Simulation summary

monoclinic Ga2O3, complex formed by a Zr atom occupying a Ga lattice site and a Li atom occupying a Ga lattice site, charge 0, spin 1/2, on the Ga site with 4 O at a mean 1.84 Å and the Ga site with 6 O at a mean 2.00 Å, about C1 symmetry, nucleus: Ga with 4 O at 1.83 to 1.86 Å, 3.28 Å from the atom with the most spin by DD-PBE0 on HSE06 geometries (remark: the isotropic part lacks core polarization) -> isotropic ⁶⁹Ga hyperfine coupling a -15.6 MHz, axial ⁶⁹Ga hyperfine coupling b (A∥ = a + 2b) 0.52 MHz
C in Fd-3m, complex formed by H in an interstitial position and a C self-interstitial, total magnetic moment 1 μB for q = 0 and 0 μB for q = -1 by HISS (remark: such values missed their lab check) -> vertical emission energy if radiative (electron capture at charge 0) 1.14 eV, vertical photoionization energy (electron release from charge -1) 1.27 eV, vertical emission energy if radiative (hole capture at charge -1) 4.75 eV, vertical photoionization energy (hole release from charge 0) 4.88 eV